Simulation summary

When ZrGe$_2$N$_4$ (space group P$\bar{3}$m1, no. 164) (partner: Cu(001)) is calculated with r2SCAN, the work of adhesion W$_{ad}$ on Cu(001) (r2SCAN) is 0.35 J m⁻². We ran r2SCAN on TiNi$_6$Si (space group Fm$\bar{3}$m, no. 225) (partner: Cu(001)) and found that its work of adhesion W$_{ad}$ on Cu(001) (r2SCAN) is 4.29 J m⁻² and its wetting ratio W$_{ad}$/2γ with Cu(001) (r²SCAN) is 1.23. We ran r2SCAN on Co2BeSi (space group Fm-3m) (partner: Cu(001)) and found that its work of adhesion W$_{ad}$ on Cu(001) (r2SCAN) is 3.10 J m⁻², its wetting ratio W$_{ad}$/2γ with Cu(001) (r²SCAN) is 0.89 and its r²SCAN-calculated excess energy per unit area of the interface with Cu(001) is 1.11 J m⁻². When Ti$_2$Ni$_8$IrPtAl$_4$ (space group Pmmm, no. 47) is calculated with r2SCAN, the work of adhesion W$_{ad}$ on Cu(001) (r2SCAN) is 2.91 J m⁻², the r²SCAN-calculated excess energy per unit area of the interface with Cu(001) is 0.69 J m⁻² and the wetting ratio W$_{ad}$/2γ with Cu(001) (r²SCAN) is 0.83. When Ta$_5$N$_8$F (space group C2/m, no. 12) (partner: Cu(001)) is calculated with r2SCAN, the work of adhesion W$_{ad}$ on Cu(001) (r2SCAN) is 0.17 J m⁻², the wetting ratio W$_{ad}$/2γ with Cu(001) (r²SCAN) is 0.05 and the r²SCAN-calculated excess energy per unit area of the interface with Cu(001) is 1.97 J m⁻². We ran r2SCAN on CrB-type tantalum monoboride (partner: Cu(001)) and found that its work of adhesion W$_{ad}$ on Cu(001) (r2SCAN) is 3.50 J m⁻², its wetting ratio W$_{ad}$/2γ with Cu(001) (r²SCAN) is 1.00 and its r²SCAN-calculated excess energy per unit area of the interface with Cu(001) is 2.35 J m⁻². We ran r2SCAN on TiRh$_3$IrAl (space group P4/mmm, no. 123) (partner: Cu(001)) and found that its work of adhesion W$_{ad}$ on Cu(001) (r2SCAN) is 3.20 J m⁻² and its wetting ratio W$_{ad}$/2γ with Cu(001) (r²SCAN) is 0.92.